{"compound": "Sc3Cu4Si4", "space_group": "Immm", "system": "(100) surface, ending in Sc3Cu4Si4 over Sc3Cu4Si4", "method": "r²SCAN", "tensile surface stress τ averaged over in-plane directions [N/m]": 1.4}
{"compound": "EuCu", "space_group": "Pnma", "system": "(100) surface, ending in Eu over Cu", "method": "r²SCAN", "tensile surface stress τ averaged over in-plane directions [N/m]": 0.8}
{"compound": "Ba2GaBiP", "space_group": "P21/m", "system": "(10-1) surface, ending in Bi over Ba", "method": "r²SCAN+rVV10", "tensile surface stress τ averaged over in-plane directions [N/m]": -0.1}
{"compound": "Cu2SiTe3", "space_group": "Imm2", "system": "(010) surface, ending in CuTe over SiTe", "method": "r²SCAN+rVV10", "tensile surface stress τ averaged over in-plane directions [N/m]": -0.1}